| Crystal | Symmetry | System | Functional | Workfunction [eV] |
|---|---|---|---|---|
| MgTaRh₂ | #139 | (100)-oriented surface, 4.2-Å-thick slab | HSE06 | 4.29 |
| Cu5In | Cmmm | (100) surface, 5.7 Å film | r²SCAN+SOC | 4.40 |
| Rh₃Ga | #221 | (111)-oriented surface, 10.9-Å-thick slab | LDA | 5.23 |
| TaW₂Mo₈ | #12 | (001)-oriented surface, 11.9-Å-thick slab | HSE06 | 3.99 |